First-principles data

| Compound | Case | Method | Remark | C 1s core-level shift with respect to C bound to H, 2 C and Hf in gas-phase CpHf(NMe2)3 [eV] | Initial-state part of the C 1s shift (relative to C bonded to H, 2 C and Hf in gaseous HfCp(NMe2)3) [eV] | C 1s CLS, final-state (screening) term, relative to C bonded to H, 2 C and Hf in gaseous HfCp(NMe2)3 [eV] |
|---|---|---|---|---|---|---|
| am-SiO2 with a surface F concentration of 4.1 at./nm² | C atom (bonded to H, 2 C and Hf; one of 5 alike) of intact adsorbed HfCp(NMe2)3, surface coverage 0.69 nm⁻² | r2SCAN ΔSCF on r2SCAN+rVV10 geometries | not checked against measurements; one small patch, and a learned potential made the glass; the surface is metastable, as it has a lower form | 0.50 | 1.10 | -0.60 |